{"compound": "clean rutile TiO2(110)", "system": "ordered monolayer of the carboxylic acid C13H26O2 (R-COOH → RCOO* + H*, R = dodecyl, H* on a surface anion), 5.23 molecules per nm², 2 per cell", "method": "BEEF-vdW on rev-vdW-DF2 geometries", "remark": "this kind of calculation missed its lab check; sensitive to the slab's thickness; such changes were mostly too negative; not every molecule is bonded to the surface; protons moved, so the layer isn't quite the equation's product", "ΔΦ (vacuum level shift, no band bending) [eV]": -1.90}
{"compound": "adsorbate-free RuAl(110)", "system": "ordered monolayer of the carboxylic acid C12H24O3 (R-COOH → RCOO* + ½ H2, R = 11-hydroxyundecyl), 3.99 molecules per nm², 1 per cell", "method": "r2SCAN+rVV10 on rev-vdW-DF2 geometries", "remark": "this kind of calculation missed its lab check; r2SCAN+rVV10's magnetism here may be an artefact; such changes were mostly too negative", "work function shift relative to the uncoated surface [eV]": -1.09}